First-principles data

When NaSe (C2/m) is calculated with vdW-DF-cx, the atomic volume is 24.8 Å3/atom.
When MoNbW$_8$ (P$\bar{1}$) is calculated with GGA-PBEsol (remark: without LO-TO splitting), the top zone-centre optical mode is 273 cm-1.
We ran r²SCAN on NaGeSb (P3m1) and found that its lowest zone-center optical phonon frequency (negative if imaginary) is 87.01 cm-1.
We ran rVV10 on WMoSe3Te (P3m1) and found that its formation enthalpy is -0.40 eV/atom.